SrTiO3 in its perovskite form, (111) film at -0.5% biaxial strain, space group P1, pseudocubic axes a ≤ b ≤ c, single domain at 0 K and fixed strain by PBEsol (remark: the same calculation in r2SCAN+rVV10 missed its lab check; functionals disagree on whether it's polar; seems to include a switch that may be irreversible; the cell is polar, so this may be a frozen ferroelectric's response; its symmetry isn't settled; omits the quantum motion that keeps real SrTiO3 non-polar) -> large-signal out-of-plane permittivity over ±1 MV/cm 304, out-of-plane induced polarization at 1 MV/cm (stiffer sense) 18.18 μC cm⁻², volumetric energy storage density (ESD) at 1 MV/cm across the film thickness in the stiffer bias polarity 5.71 J/cm³
TiO2 in the rutile structure with Al on 2 of the Ti sites and 1 O site left vacant in 8 formula units, most stable configuration found, (100)-oriented film, +2% in-plane biaxial strain, P1 symmetry, axes of the ideal rutile cell, monodomain at 0 K and fixed strain by r2SCAN+rVV10 with PBEsol's Born charges and ε∞ (remark: this method missed its lab check; undoped rutile TiO2 comes out much too soft) -> large-signal out-of-plane permittivity over ±1 MV/cm 28.1, out-of-plane induced polarization at 1 MV/cm (stiffer sense) 2.37 μC cm⁻², volumetric energy storage density (ESD) at 1 MV/cm across the film thickness in the stiffer bias polarity 1.18 J/cm³
perovskite CaTiO3:Y,Al (4 Y_Ca + 4 Al_Ti per 8 f.u.), 1 SQS cell, unstressed, sp. gr. P1, apc ≤ bpc ≤ cpc, monodomain, 0 K, const. strain by LDA (remark: the same calculation in r2SCAN+rVV10 missed its lab check; the perovskite cell's tilts and polarity may come from its cation order; the cell is polar, so this may be a frozen ferroelectric's response; r2SCAN+rVV10 overestimates undoped CaTiO3's permittivity) -> large-signal εr (E ∥ a, ±1 MV/cm) 32.6, induced dipole moment per unit volume along a at 1 MV/cm (stiffer bias polarity) 2.79 μC cm⁻², a-axis stored energy density U at 1 MV/cm for the stiffer polarity 1.38 J/cm³, induced polarization along the a axis at 1 MV/cm for the softer field polarity 2.82 μC cm⁻², energy-storage density W at E = 1 MV/cm (E ∥ a, softer sense) 1.40 J/cm³
rutile TiO2 with 2 Zn for Ti and 2 O vacancies in 8 formula units, lowest arrangement found, stress-free, space group P1, the ideal rutile cell's axes a ≤ b, single domain at 0 K and fixed strain by LDA (remark: the same calculation in r2SCAN+rVV10 missed its lab check; the rutile cell is probably only metastable; the cell is polar, so this may be a frozen ferroelectric's response; undoped rutile TiO2 comes out much too soft) -> large-signal εr (E ∥ a, ±1 MV/cm) 34.1, induced dipole moment per unit volume along a at 1 MV/cm (stiffer bias polarity) 2.92 μC cm⁻², a-axis stored energy density U at 1 MV/cm for the stiffer polarity 1.45 J/cm³, induced polarization along the a axis at 1 MV/cm for the softer field polarity 2.95 μC cm⁻², energy-storage density W at E = 1 MV/cm (E ∥ a, softer sense) 1.47 J/cm³
anatase-type TiO2 with Hf occupying 5 of the Ti sites in 8 formula units, single stress-free SQS cell, P2, axes as in undistorted anatase, a ≤ b, mechanically clamped monodomain at 0 K by LDA (remark: the same calculation in r2SCAN+rVV10 missed its lab check) -> b-axis relative permittivity between −1 and +1 MV/cm 22.1, field-induced polarization along b at 1 MV/cm 1.87 μC cm⁻², stored energy density U under an electric field of 1 MV/cm along b 0.93 J/cm³
TiO2:Sc,H (rutile, 2 Sc_Ti + 2 H_i in 8 f.u.), lowest-energy ordering found, stress-free lattice, symmetry P1, ideal rutile axes chosen so that a ≤ b, single domain, mechanically clamped response at 0 K by r2SCAN+rVV10 with PBEsol's Born charges and ε∞ (remark: this method missed its lab check; undoped rutile TiO2 comes out much too soft) -> differential permittivity along c averaged over fields from −1 to +1 MV/cm 42.7, induced polarization at 1 MV/cm in the stiffer direction along the c axis 3.67 μC cm⁻², capacitive energy density on charging to 1 MV/cm along +c or −c, whichever is dielectrically stiffer 1.82 J/cm³, field-induced polarisation along c at 1 MV/cm, softer sense 3.72 μC cm⁻², energy storage density at 1 MV/cm in the softer direction along the c axis 1.85 J/cm³
perovskite SrZrO3, (111) film at -2% biaxial strain, space group P21/c, pseudocubic axes a ≤ b ≤ c, single domain at 0 K and fixed strain by LDA (remark: not checked against measurements) -> large-signal out-of-plane permittivity over ±1 MV/cm 31.4, field-induced polarization perpendicular to the film at 1 MV/cm 2.69 μC cm⁻², ESD (1 MV/cm, field normal to film) 1.35 J/cm³
perovskite-phase SrTiO3 with 1 aluminum and 1 tantalum co-substituted for titanium in every 8 formula units, most stable configuration found, fully relaxed, Pm symmetry, pseudocubic a ≤ b ≤ c, clamped single-domain values at 0 K by r2SCAN+rVV10 with PBEsol's Born charges and ε∞ (remark: this method missed its lab check; the cell is polar, so this may be a frozen ferroelectric's response; omits the quantum motion that keeps real SrTiO3 non-polar) -> differential permittivity along c averaged over fields from −1 to +1 MV/cm 147, induced polarization along c at 1 MV/cm 12.95 μC cm⁻², dielectric energy density at an applied field of 1 MV/cm in the c direction 4.76 J/cm³